Simulation summary

Formula	Space group	Case	Method	Remark	Result
NbN	Fm-3m	in uniaxial strain normal to (111), lateral lattice held	PBEsol	in r2SCAN the structure is unstable, or nearly so, even before it's strained	true tensile stress σ at ε = 36% 77.6 GPa; true tensile stress σ at ε = 39% 80.3 GPa; true tensile stress σ at ε = 42% 82.4 GPa; true tensile stress σ at ε = 45% 84.0 GPa; true tensile stress σ at ε = 48% 85.0 GPa; true tensile stress σ at ε = 51% 85.6 GPa
copper	Fm-3m	ordered alloy with Ca on 1 of 16 Cu sites, neutral Cu15Ca cell of symmetry Im-3m, in tension along [110], other stresses relaxed	r²SCAN	-	true tensile stress σ at ε = 7.5% 2.99 GPa; true tensile stress σ at ε = 10% 2.21 GPa